Simulation summary

According to DFT (PBEsol), AlBN$_2$ (space group P3m1, No. 156) has a lattice constant a of 2.851 Å, a lattice constant c of 4.669 Å, a density of 3.324 g/cm³ and a mean distance to the nearest neighbour of 1.641 Å.